DFT results

[Zn(C₇H₄O₃)(H₂O)₄] dissolved in water, octahedral, singlet, ligand bound by 1 carboxyl O and 1 phenolic O; ligand, in any protonation state: salicylate by ωB97M-V/SMD//B3LYP-D4 with no outer waters → Wiberg bond index between Zn and the ligand's phenolic O 0.16, Wiberg bond index (WBI) for Zn–O(carboxyl) 0.14, lowest Zn–O(H2O) WBI 0.09, maximum Zn–OH₂ Wiberg bond index 0.10
a bilayer of GaSe-type GaInS2 (S-Ga-In-S from the bottom) in AbbA AccA stacking, sites lettered from the bottom, anions in capitals by HSE06-D3(BJ) on r²SCAN+rVV10 geometries (remark: not checked against measurements) → potential step (top vacuum minus bottom vacuum) -810.3 mV
substitutional Cl on the Si sublattice at the Σ5 (310)/[001] STGB in fluorite CoSi₂, solute on the Si site 1.2 Å away from the interface plane, boundary area of 0.89 nm² per solute atom by DFT-r2SCAN (remark: not checked against measurements) → E_seg relative to a substitutional site in bulk CoSi₂ (negative if bound) -0.51 eV
Mn_4 cluster adsorbed on Rh(111), lowest-energy geometry found, no chemical reaction with the support by RPBE (remark: the same calculation in r2SCAN+rVV10 missed its lab check) → energy gain per atom on clustering of isolated adatoms (positive if clustering is favorable) 0.16 eV, E_(N−1) + E_1 − E_N (adsorbed clusters and isolated adatom) 0.21 eV, per-atom atomization energy of the supported cluster, to free atoms and the bare surface 3.21 eV, energy required to break up into separate 2- and 2-atom clusters on the surface 0.39 eV